{"formula": "Ru6CoCu intermetallic", "sg": "Pm-3, #200", "xc": "PBEsol+DMFT", "largest lasting moment of a d shell in the paramagnet [μB]": 0.711, "largest instantaneous moment of a d shell [μB]": 1.645, "mass enhancement of the quasiparticles": 1.555}
{"formula": "magnesium manganese molybdenum oxide (MgMnMo2O8)", "sg": "P2, #3", "case": "biaxial ε∥ = +0.5%, (010) plane", "xc": "PBEsol+DMFT", "largest lasting moment of a d shell in the paramagnet [μB]": 4.775, "largest instantaneous moment of a d shell [μB]": 4.800}
{"formula": "zirconium vanadium manganese germanide (Zr2VMnGe2)", "sg": "P-4m2, #115", "xc": "PBEsol+DMFT", "largest lasting moment of a d shell in the paramagnet [μB]": 1.423, "largest instantaneous moment of a d shell [μB]": 2.398, "mass enhancement of the quasiparticles": 2.306}
{"formula": "tantalum niobium gallium carbide (TaNbGaC)", "sg": "Pm, #6", "xc": "PBEsol+DMFT", "largest lasting moment of a d shell in the paramagnet [μB]": 0.042, "largest instantaneous moment of a d shell [μB]": 1.695, "mass enhancement of the quasiparticles": 1.043}